Relaxed structures from a DFT study of an N vacancy near the interface of SiO2 on the polar faces of Al0.25Ga0.75N

They can include metastable forms and reference structures, such as a clean host or a free molecule. Learned potentials proposed many of the starting structures, and made any amorphous part.

A periodic cell (Al20Ga59H6N74O73Si33, net moment 1 μB), relaxed in r2SCAN:
265
Lattice="11.4786 0 0 -0.4415 11.4701 0 0.8757 -0.6175 24.9292" pbc="T T T"
N 8.502 7.114 0.419
N 2.257 8.824 0.418
N 5.338 7.892 0.598
N 4.619 11.051 0.564
N 9.382 4.132 0.697
N 6.233 4.866 0.733
N 3.258 5.695 0.688
N 0.134 6.431 0.705
N 7.773 10.3 0.832
N 1.869 0.397 0.864
N 10.356 1.1 0.947
N 7.212 1.874 0.882
N 1.013 3.375 0.854
N 10.727 9.548 0.862
N 4.124 2.68 0.953
Ga 4.052 9.294 1.131
Ga 10.258 7.694 1.237
Ga 7.196 8.447 1.207
Ga 3.737 0.831 1.306
Ga 11.135 4.683 1.345
Ga 8.018 5.398 1.262
Al 4.99 6.133 1.308
Ga 1.895 7.014 1.253
Al 1.026 10.053 1.285
Ga 6.788 0.05 1.362
Ga 9.001 2.37 1.421
Ga 2.769 3.955 1.422
Al 0.579 1.635 1.465
Ga 5.903 3.151 1.509
Al 9.455 10.828 1.472
N 4.996 6.221 3.227
N 1.963 7.009 3.238
N 10.238 7.723 3.227
N 4.094 9.231 3.166
N 1.094 9.978 3.201
N 6.784 0.084 3.316
N 3.736 0.845 3.285
N 0.629 1.638 3.328
N 11.166 4.688 3.292
N 8.031 5.471 3.256
N 9.421 10.783 3.346
N 8.974 2.404 3.365
N 5.912 3.223 3.423
N 2.811 3.998 3.357
Al 5.456 8.006 3.516
Ga 1.957 0.322 3.885
Ga 9.389 4.214 3.94
Al 6.319 5.002 3.931
Al 3.256 5.754 3.903
Ga 0.152 6.482 3.881
Al 2.378 8.751 3.87
Ga 10.777 9.497 3.889
Ga 4.586 11.01 3.924
Ga 10.329 1.123 3.951
Ga 7.208 1.883 3.986
Ga 4.125 2.651 3.952
Ga 1.033 3.435 3.954
Ga 8.511 7.216 4.001
Ga 7.657 10.325 4.058
N 7.047 8.489 4.216
N 1.97 0.341 5.83
N 6.323 5.057 5.827
N 3.262 5.767 5.803
N 2.397 8.719 5.787
N 10.808 9.519 5.837
N 10.358 1.133 5.883
N 7.197 1.874 5.922
N 4.137 2.644 5.891
N 1.022 3.454 5.885
N 9.456 4.214 5.886
N 0.218 6.444 5.853
N 4.656 10.978 5.882
N 8.623 7.218 5.962
N 7.69 10.396 6.013
Al 7.321 8.552 6.319
Al 1.948 6.975 6.426
Al 6.792 0.121 6.538
Ga 3.735 0.819 6.49
Ga 0.656 1.635 6.488
Ga 9.001 2.403 6.475
Ga 5.904 3.236 6.499
Ga 2.812 3.968 6.463
Al 11.202 4.699 6.466
Ga 5.014 6.386 6.53
Ga 10.377 7.744 6.513
Ga 4.237 9.113 6.479
Ga 1.098 10.033 6.471
Ga 9.502 10.816 6.511
Ga 8.104 5.464 6.56
N 1.958 6.968 8.328
N 7.157 8.489 8.327
N 6.772 0.133 8.421
N 3.699 0.894 8.441
N 0.683 1.586 8.432
N 9.004 2.391 8.395
N 2.838 3.932 8.399
N 11.21 4.676 8.351
N 1.108 10.101 8.438
N 9.491 10.78 8.436
N 5.887 3.245 8.452
N 8.058 5.44 8.503
N 5.084 6.258 8.532
N 10.33 7.785 8.45
N 4.202 9.241 8.452
Ga 10.342 1.119 9.004
Ga 7.231 1.929 9.046
Al 4.141 2.686 8.95
Ga 9.446 4.172 9.041
Ga 0.155 6.465 8.972
Ga 2.404 8.758 8.952
Ga 7.681 10.275 8.968
Al 1.989 0.377 9.07
Ga 1.061 3.401 9.051
Ga 3.299 5.697 9.052
Ga 8.531 7.264 9.07
Al 5.481 8.019 9.145
Ga 10.826 9.548 9.114
Ga 4.58 11.058 9.057
Al 6.341 4.961 9.153
N 4.112 2.735 10.787
N 10.328 1.133 10.907
N 0.185 6.491 10.894
N 2.384 8.687 10.889
N 7.717 10.289 10.902
N 2.02 0.401 11.021
N 7.28 1.929 10.996
N 1.021 3.316 10.997
N 9.464 4.11 10.95
N 3.228 5.729 11.037
N 8.556 7.259 11.024
N 4.555 11.037 11.041
N 6.34 4.939 11.114
N 5.384 8.088 11.149
N 10.865 9.589 11.109
Al 1.902 6.957 11.234
Ga 6.825 0.115 11.518
Ga 3.832 1.016 11.543
Ga 11.227 4.676 11.543
Ga 9.455 10.836 11.531
Al 0.579 1.549 11.587
Al 9.044 2.381 11.582
Ga 5.842 3.091 11.592
Ga 1.213 10.065 11.621
Ga 2.778 3.898 11.666
Ga 8.188 5.424 11.656
Ga 10.348 7.747 11.745
Ga 7.25 8.549 11.693
Al 3.979 9.343 11.656
Ga 5.003 6.228 11.806
O 5.068 1.968 13.039
O 2.675 9.791 13.119
O 11.74 0.972 13.208
H 2.825 3.782 13.184
O 6.974 -0.057 13.292
O 9.327 2.141 13.274
O 11.42 5.136 13.285
H 10.526 7.843 13.263
O 8.72 5.281 13.375
O 7.557 8.922 13.462
O 4.992 6.052 13.635
O 9.111 11.043 13.761
Si 10.315 1.088 13.979
Si 7.527 10.417 14.049
Si 10.104 5.248 14.196
Si 5.205 2.272 14.648
O 3.248 7.705 14.592
Si 3.006 9.294 14.679
O 6.384 3.414 14.756
O 4.413 10.03 14.908
Si 4.128 6.376 14.955
O 3.733 2.721 15.151
O 10.153 4.014 15.234
O 2.995 5.239 15.246
O 10.112 6.564 15.18
O 10.633 1.467 15.518
O 5.612 1.015 15.566
O 6.932 10.48 15.567
O 1.153 3.249 15.695
Si 2.689 3.756 15.824
O 1.897 9.569 15.824
O 7.75 5.607 15.873
Si 5.384 10.914 15.855
Si 11.066 2.966 16.025
Si 7.117 4.093 16.048
O 5.022 6.624 16.327
Si 8.948 6.681 16.277
O 8.638 8.279 16.515
O 10.92 9.674 16.637
O 8.122 3.029 16.737
O 5.905 4.3 17.113
Si 0.966 9.407 17.158
Si 9.473 9.409 17.344
O 4.884 10.566 17.345
O 2.979 3.785 17.393
O 10.612 3.08 17.589
Si 5.569 5.793 17.645
O 8.613 10.76 17.627
O 9.456 6.184 17.734
O 1.071 7.94 17.887
Si 9.052 2.985 18.076
O 1.429 10.543 18.241
O 6.901 6.305 18.466
Si 3.127 4.62 18.746
O 4.377 5.656 18.718
O 9.882 8.928 18.843
Si 5.363 -0.452 18.898
O 8.861 1.605 18.874
Si 8.406 5.797 18.907
Si 8.464 0.051 18.956
O 1.818 5.547 18.963
O 4.477 0.899 19.101
O 8.552 4.184 19.064
O 6.89 -0.065 19.165
Si 1.369 7.073 19.253
Si 1.677 -0.355 19.762
O 3.399 3.448 19.815
O 4.436 9.734 19.785
O 2.091 1.196 19.956
O 2.582 7.829 20.005
Si 3.58 1.864 20.069
O 11.552 6.898 20.231
Si 9.948 9.856 20.183
O 11.182 10.889 20.186
O 8.87 6.532 20.262
O 8.649 10.795 20.266
Si 3.252 9.119 20.711
O 2.139 10.289 20.815
Si 10.169 7.137 21.021
O 10.034 8.726 21.318
O 4.336 1.885 21.494
O 5.773 -0.275 22.068
O 3.608 8.664 22.238
O 10.092 6.437 22.511
Si 5.236 1.139 22.585
O 6.127 8.614 23.097
O 5.321 4.129 23.245
O 1.512 7.3 23.224
O 11.455 4.255 23.29
O 2.712 4.674 23.317
O 7.375 6.224 23.337
O 6.445 1.9 23.364
O 10.175 1.886 23.403
O 8.766 4.083 23.372
O 4.645 6.561 23.447
O 1.528 0.881 23.514
Si 2.646 8.378 23.531
Ga 6.023 10.352 23.496
O 7.768 10.872 23.542
Si 8.944 6.691 23.625
O 8.716 8.288 23.573
O 10.341 10.317 23.604
O 4.114 0.636 23.725
Ga 7.007 3.68 23.717
Ga 1.158 5.559 23.675
Si 6.109 7.2 23.75
O 1.956 9.861 23.661
Si 10.189 3.435 23.807
Si 4.167 5.04 23.812
Ga 11.265 0.564 23.894
Si 2.698 -0.063 24.032
Si 8.869 9.824 23.985
H 8.053 1.233 24.785
H 1.913 2.744 24.757
H 11.538 9.036 24.771
H 5.098 2.107 24.869

A periodic cell (Al20Ga59H6N74O73Si33, charge -1), relaxed in r2SCAN:
265
Lattice="11.4786 0 0 -0.4415 11.4701 0 0.8757 -0.6175 24.9292" pbc="T T T"
N 2.3 8.846 0.429
N 8.519 7.172 0.456
N 4.637 11.076 0.568
N 9.406 4.167 0.687
N 3.312 5.73 0.726
N 0.168 6.452 0.703
N 5.439 7.95 0.661
N 1.043 3.404 0.849
N 6.241 4.917 0.757
N 10.76 9.577 0.831
N 7.801 10.37 0.796
N 1.89 0.424 0.86
N 10.384 1.147 0.921
N 7.224 1.926 0.871
N 4.148 2.702 0.96
Ga 10.302 7.722 1.231
Ga 7.26 8.544 1.231
Ga 4.105 9.312 1.203
Ga 3.759 0.852 1.325
Ga 11.159 4.706 1.348
Ga 8.033 5.422 1.265
Ga 1.927 7.036 1.27
Al 1.06 10.073 1.28
Ga 6.799 0.101 1.352
Ga 9.016 2.401 1.411
Ga 2.799 3.982 1.432
Al 5.031 6.212 1.401
Al 9.493 10.87 1.433
Al 0.604 1.665 1.462
Ga 5.914 3.196 1.53
N 7.247 8.521 3.143
N 1.973 7.008 3.242
N 10.291 7.725 3.206
N 4.114 9.237 3.19
N 1.11 9.986 3.187
N 6.778 0.103 3.296
N 3.74 0.852 3.293
N 0.635 1.648 3.322
N 11.166 4.692 3.29
N 8.024 5.463 3.253
N 5.015 6.29 3.312
N 9.459 10.81 3.301
N 8.972 2.414 3.352
N 5.906 3.244 3.44
N 2.815 4 3.357
Ga 1.96 0.326 3.882
Ga 10.329 1.134 3.934
Ga 9.38 4.222 3.934
Al 3.266 5.757 3.927
Ga 0.17 6.484 3.881
Ga 8.521 7.24 3.875
Al 5.538 8.104 3.857
Al 2.395 8.753 3.866
Ga 10.791 9.508 3.86
Ga 7.67 10.288 3.909
Ga 7.201 1.89 3.979
Ga 4.121 2.653 3.966
Ga 1.035 3.441 3.954
Al 6.295 5.031 3.972
Ga 4.583 10.999 3.951
N 1.936 0.322 5.827
N 3.146 5.677 5.806
N 8.472 7.283 5.835
N 2.361 8.681 5.768
N 10.777 9.509 5.806
N 10.308 1.121 5.865
N 7.163 1.854 5.913
N 4.098 2.617 5.903
N 0.958 3.422 5.883
N 9.396 4.229 5.88
N 6.236 5.058 5.868
N 0.148 6.438 5.854
N 7.649 10.324 5.872
N 4.607 10.947 5.897
Al 7.14 8.554 6.343
Al 1.907 6.944 6.426
Ga 10.274 7.741 6.444
Ga 1.081 9.999 6.44
Ga 9.441 10.785 6.443
Al 6.752 0.075 6.474
Ga 3.715 0.78 6.485
Ga 0.608 1.603 6.47
Ga 8.957 2.401 6.458
Ga 5.862 3.223 6.504
Ga 2.751 3.918 6.469
Al 11.15 4.685 6.455
Ga 8.018 5.491 6.521
Ga 4.267 8.903 6.459
Ga 4.843 6.377 6.643
N 11.16 4.645 8.342
N 1.909 6.926 8.339
N 7.079 8.453 8.325
N 6.746 0.09 8.374
N 3.656 0.862 8.447
N 0.63 1.549 8.417
N 8.961 2.37 8.379
N 2.783 3.884 8.413
N 10.248 7.75 8.394
N 1.059 10.059 8.414
N 9.422 10.748 8.383
N 5.847 3.198 8.463
N 8.005 5.421 8.479
N 4.168 9.209 8.467
N 5.023 6.166 8.668
Ga 0.093 6.445 8.936
Ga 2.371 8.723 8.927
Al 1.939 0.337 9.029
Ga 10.288 1.083 8.967
Ga 7.191 1.882 9.02
Al 4.098 2.65 8.955
Ga 1.007 3.364 9.039
Ga 9.393 4.153 9.02
Ga 10.762 9.512 9.046
Ga 7.624 10.237 8.952
Ga 4.549 11.014 9.019
Ga 3.233 5.638 9.097
Ga 8.465 7.233 9.057
Al 6.302 4.905 9.181
Al 5.407 7.96 9.16
N 4.069 2.698 10.802
N 10.28 1.095 10.877
N 9.415 4.08 10.939
N 11.596 6.466 10.861
N 2.33 8.651 10.879
N 7.663 10.249 10.886
N 1.958 0.356 10.985
N 7.244 1.882 10.974
N 0.969 3.281 10.987
N 8.498 7.224 11.013
N 4.517 11 11.028
N 6.313 4.887 11.146
N 3.155 5.684 11.095
N 10.799 9.55 11.053
Al 1.833 6.923 11.229
N 5.333 8.051 11.172
Ga 6.777 0.082 11.511
Ga 3.769 0.957 11.464
Ga 11.18 4.65 11.518
Ga 1.143 10.02 11.539
Ga 9.403 10.8 11.484
Al 0.529 1.515 11.554
Al 9.001 2.343 11.557
Ga 5.814 3.045 11.605
Ga 2.72 3.846 11.692
Ga 8.151 5.39 11.668
Ga 10.29 7.717 11.713
Ga 7.196 8.513 11.69
Al 3.929 9.308 11.659
Ga 4.96 6.184 11.808
O 5.114 1.987 13.065
O 2.712 9.726 13.12
O 11.713 0.953 13.182
H 2.748 3.667 13.207
H 10.485 7.834 13.229
O 6.955 -0.098 13.284
O 9.3 2.12 13.254
O 11.425 5.132 13.256
O 8.733 5.291 13.378
O 7.552 8.892 13.454
O 4.994 6.034 13.646
O 9.096 11.023 13.753
Si 10.294 1.069 13.957
Si 7.521 10.388 14.036
Si 10.123 5.247 14.185
Si 5.251 2.279 14.662
O 3.288 7.698 14.675
Si 3.031 9.284 14.69
O 6.42 3.429 14.79
O 4.415 10.054 14.941
Si 4.155 6.355 14.978
O 3.778 2.712 15.183
O 10.186 4.005 15.218
O 10.145 6.553 15.185
O 3.011 5.225 15.259
O 10.632 1.456 15.493
O 5.671 1.026 15.584
O 6.95 10.458 15.564
O 1.184 3.216 15.685
Si 2.715 3.738 15.83
O 1.9 9.573 15.815
O 7.791 5.595 15.904
Si 5.413 10.921 15.867
Si 11.092 2.947 16.001
Si 7.16 4.082 16.081
O 5.069 6.577 16.345
Si 8.987 6.676 16.288
O 8.667 8.273 16.517
O 10.934 9.689 16.652
O 8.172 3.012 16.75
O 5.966 4.272 17.168
Si 0.985 9.42 17.158
O 2.993 3.78 17.403
Si 9.487 9.409 17.352
O 4.937 10.579 17.367
O 10.661 3.065 17.574
O 8.614 10.752 17.64
Si 5.614 5.769 17.674
O 9.501 6.193 17.749
O 1.087 7.958 17.902
Si 9.108 2.975 18.083
O 1.461 10.559 18.233
O 6.944 6.292 18.496
Si 3.146 4.621 18.749
O 4.41 5.641 18.736
O 9.893 8.923 18.849
Si 5.395 -0.431 18.915
O 8.925 1.599 18.89
Si 8.457 5.793 18.924
Si 8.491 0.055 18.975
O 1.845 5.562 18.95
O 4.495 0.912 19.104
O 8.617 4.18 19.069
O 6.917 -0.022 19.195
Si 1.402 7.086 19.261
Si 1.704 -0.354 19.759
O 3.397 3.454 19.826
O 4.47 9.752 19.797
O 2.116 1.195 19.971
O 2.63 7.831 19.998
Si 3.6 1.873 20.08
Si 9.976 9.853 20.186
O 11.203 10.894 20.164
O 8.924 6.52 20.283
O 11.598 6.898 20.253
O 8.672 10.785 20.278
Si 3.288 9.122 20.719
O 2.156 10.276 20.808
Si 10.215 7.137 21.049
O 10.087 8.73 21.32
O 4.369 1.91 21.494
O 5.788 -0.25 22.08
O 3.655 8.664 22.236
O 10.129 6.462 22.545
Si 5.266 1.171 22.595
O 6.172 8.644 23.132
O 5.357 4.179 23.239
O 1.559 7.326 23.226
O 11.49 4.29 23.282
O 2.768 4.718 23.347
O 6.472 1.942 23.363
O 10.216 1.932 23.373
O 8.788 4.111 23.38
O 7.421 6.27 23.371
O 8.223 -0.551 23.503
O 1.567 0.897 23.488
O 4.702 6.609 23.521
Si 2.703 8.393 23.547
Ga 6.038 10.382 23.517
O 8.772 8.342 23.557
O 10.362 10.377 23.564
O 4.142 0.681 23.73
Ga 7.029 3.726 23.745
Ga 1.202 5.585 23.686
Si 8.981 6.749 23.659
O 2.022 9.884 23.652
Si 10.219 3.474 23.801
Si 6.168 7.245 23.821
Ga 11.301 0.612 23.877
Si 4.221 5.083 23.856
Si 2.734 -0.037 24.033
Si 8.891 9.885 23.96
H 11.58 9.049 24.739
H 8.052 1.29 24.775
H 1.945 2.776 24.753
H 5.122 2.123 24.876

A periodic cell (Al20Ga59H6N74O73Si33, charge +3), relaxed in HSE06:
265
Lattice="11.4786 0 0 -0.4415 11.4701 0 0.8757 -0.6175 24.9292" pbc="T T T"
N 2.285 8.84 0.423
N 8.532 7.163 0.476
N 4.638 11.132 0.592
N 9.408 4.161 0.688
N 6.268 4.847 0.724
N 3.273 5.68 0.704
N 0.179 6.44 0.697
N 10.752 9.562 0.847
N 7.801 10.354 0.829
N 1.889 0.419 0.868
N 10.378 1.138 0.927
N 7.242 1.897 0.874
N 1.03 3.39 0.85
N 5.429 7.904 0.877
N 4.139 2.71 0.958
Ga 4.029 9.395 1.079
Ga 8.039 5.4 1.234
Ga 1.931 7.027 1.236
Ga 10.328 7.705 1.219
Ga 7.357 8.542 1.224
Ga 3.736 0.877 1.305
Ga 11.159 4.7 1.322
Al 4.998 6.031 1.311
Al 1.044 10.077 1.255
Ga 6.81 0.091 1.351
Al 0.593 1.654 1.444
Ga 9.028 2.398 1.393
Ga 2.769 3.956 1.425
Al 9.502 10.872 1.425
Ga 5.923 3.144 1.496
Al 5.412 7.996 3.028
N 8.036 5.462 3.246
N 5.004 6.195 3.23
N 1.986 7.018 3.246
N 10.279 7.722 3.215
N 7.186 8.495 3.211
N 4.083 9.27 3.156
N 1.1 9.992 3.188
N 6.788 0.087 3.311
N 3.728 0.87 3.29
N 0.632 1.648 3.317
N 8.981 2.415 3.348
N 11.174 4.697 3.28
N 9.443 10.797 3.312
N 5.92 3.21 3.419
N 2.81 4.007 3.368
Al 2.383 8.768 3.83
Ga 10.787 9.505 3.838
Ga 1.951 0.335 3.859
Ga 10.33 1.134 3.906
Ga 4.126 2.668 3.931
Ga 1.027 3.44 3.93
Ga 9.399 4.218 3.914
Al 6.329 4.984 3.899
Al 3.267 5.759 3.882
Ga 0.174 6.481 3.852
Ga 8.518 7.226 3.875
Ga 7.665 10.271 3.896
Ga 4.579 11.036 3.869
Ga 7.227 1.878 3.957
N 1.946 0.343 5.819
N 6.34 4.983 5.814
N 3.26 5.775 5.809
N 0.211 6.447 5.839
N 2.372 8.733 5.777
N 10.768 9.513 5.801
N 10.327 1.129 5.851
N 7.214 1.821 5.899
N 4.126 2.678 5.882
N 0.99 3.447 5.869
N 9.44 4.233 5.871
N 8.523 7.27 5.856
N 7.623 10.266 5.883
N 4.622 11.054 5.851
Al 1.932 6.98 6.439
Ga 9.475 10.827 6.448
Al 6.79 0.083 6.504
Ga 3.678 0.902 6.485
Ga 0.619 1.629 6.479
Ga 8.997 2.411 6.461
Ga 5.926 3.129 6.495
Ga 2.746 3.93 6.467
Al 11.185 4.699 6.459
Ga 8.1 5.47 6.543
Ga 10.374 7.732 6.464
Ga 1.005 10.065 6.474
Ga 3.873 9.516 6.597
Ga 4.929 5.859 6.682
Al 7.621 8.624 6.678
N 11.192 4.673 8.338
N 1.938 6.965 8.323
N 6.764 0.108 8.389
N 3.683 0.888 8.429
N 0.661 1.573 8.415
N 8.986 2.384 8.374
N 5.875 3.234 8.438
N 2.817 3.93 8.393
N 10.283 7.778 8.407
N 7.144 8.482 8.43
N 4.172 9.235 8.43
N 1.078 10.092 8.429
N 9.442 10.761 8.377
N 8.04 5.445 8.481
N 5.057 6.231 8.532
Ga 10.32 1.103 8.992
Ga 7.225 1.917 9.047
Al 4.122 2.683 8.964
Ga 9.434 4.157 9.035
Ga 0.127 6.46 8.969
Ga 2.341 8.736 9.001
Al 1.968 0.374 9.084
Ga 1.028 3.386 9.057
Ga 3.229 5.685 9.108
Ga 10.782 9.546 9.123
Ga 7.671 10.322 9.054
Ga 4.576 11.088 9.097
Al 6.352 4.927 9.196
Ga 8.546 7.213 9.153
Al 5.44 8.007 9.18
N 4.095 2.733 10.786
N 10.303 1.11 10.879
N 9.437 4.104 10.933
N 0.157 6.493 10.877
N 2.354 8.675 10.905
N 7.705 10.293 10.94
N 2.013 0.396 11.017
N 7.258 1.919 10.983
N 0.99 3.308 10.989
N 4.536 11.032 11.043
N 6.321 4.93 11.12
N 3.192 5.726 11.054
N 8.538 7.247 11.063
N 5.349 8.08 11.134
N 10.84 9.59 11.102
Al 1.86 6.949 11.297
Ga 11.195 4.669 11.55
Ga 6.805 0.119 11.553
Ga 3.817 1.023 11.581
Al 0.551 1.532 11.573
Al 9.034 2.367 11.568
Ga 5.821 3.078 11.612
Ga 9.445 10.839 11.616
Ga 2.744 3.878 11.677
Ga 8.171 5.403 11.692
Ga 7.222 8.545 11.711
Al 3.942 9.344 11.692
Ga 1.189 10.073 11.656
Ga 4.977 6.215 11.832
Ga 10.339 7.747 11.774
O 5.043 1.958 13.031
O 2.654 9.785 13.115
O 11.71 0.893 13.164
O 9.338 2.118 13.244
H 2.797 3.743 13.193
O 6.948 -0.066 13.308
O 11.408 5.179 13.264
H 10.55 7.864 13.29
O 8.729 5.253 13.379
O 7.521 8.915 13.463
O 4.982 6.043 13.636
O 9.083 11.027 13.716
Si 10.31 1.068 13.972
Si 7.492 10.402 14.065
Si 10.108 5.241 14.211
O 3.244 7.694 14.546
Si 5.187 2.264 14.659
O 6.37 3.397 14.748
Si 2.99 9.276 14.693
O 4.393 10.02 14.897
Si 4.108 6.363 14.96
O 3.716 2.72 15.133
O 10.177 3.98 15.2
O 2.973 5.226 15.21
O 10.099 6.549 15.187
O 10.643 1.444 15.494
O 5.585 0.996 15.551
O 6.906 10.47 15.573
O 1.152 3.222 15.687
Si 2.676 3.751 15.822
O 1.886 9.535 15.83
O 7.74 5.596 15.859
Si 5.354 10.901 15.861
Si 11.069 2.942 16.023
Si 7.104 4.087 16.044
O 4.992 6.607 16.328
Si 8.932 6.667 16.286
O 8.635 8.264 16.514
O 10.919 9.643 16.641
O 8.118 3.03 16.72
O 5.89 4.294 17.097
Si 0.957 9.381 17.173
Si 9.472 9.386 17.348
O 4.852 10.556 17.342
O 2.971 3.802 17.381
O 10.598 3.056 17.574
Si 5.554 5.778 17.648
O 8.616 10.739 17.619
O 9.435 6.166 17.739
O 1.072 7.92 17.906
Si 9.039 2.969 18.065
O 1.417 10.519 18.25
O 6.889 6.281 18.467
Si 3.113 4.61 18.748
O 4.366 5.639 18.723
O 9.878 8.912 18.848
Si 8.462 0.035 18.939
O 8.84 1.588 18.851
Si 8.39 5.77 18.91
Si 4.921 10.997 18.896
O 1.803 5.527 18.986
O 6.891 -0.104 19.149
O 4.484 0.875 19.121
O 8.541 4.161 19.06
Si 1.364 7.053 19.267
Si 1.678 -0.387 19.77
O 3.38 3.422 19.797
O 4.447 9.71 19.785
O 2.094 1.161 19.973
O 2.585 7.795 20.022
Si 3.571 1.847 20.059
Si 9.939 9.845 20.179
O 11.192 10.849 20.219
O 8.865 6.489 20.275
O 11.551 6.9 20.259
O 8.655 10.799 20.256
Si 3.261 9.091 20.695
O 2.149 10.254 20.818
Si 10.151 7.132 21.013
O 9.984 8.715 21.321
O 4.324 1.9 21.494
O 5.784 -0.251 22.073
O 3.645 8.641 22.232
O 10.083 6.459 22.534
Si 5.232 1.165 22.566
O 5.375 4.188 23.227
O 11.487 4.281 23.298
O 2.765 4.726 23.306
O 1.526 7.332 23.259
O 6.438 1.916 23.368
O 10.186 1.92 23.407
O 8.79 4.13 23.392
O 8.247 -0.546 23.542
O 1.559 0.908 23.531
O 7.393 6.272 23.487
Si 2.676 8.397 23.512
O 6.092 8.681 23.455
Ga 6.055 10.458 23.514
Ga 1.199 5.579 23.642
O 4.71 6.599 23.621
O 8.723 8.324 23.611
O 10.375 10.341 23.633
O 4.142 0.658 23.739
Ga 7.039 3.672 23.677
Si 8.974 6.733 23.66
O 2.004 9.879 23.681
Si 10.215 3.468 23.79
Si 4.212 5.057 23.821
Ga 11.29 0.598 23.851
Si 2.727 -0.04 24.029
Si 6.156 7.221 23.951
Si 8.895 9.866 23.975
H 8.084 1.251 24.779
H 1.934 2.746 24.755
H 11.568 9.044 24.755
H 5.108 2.124 24.873
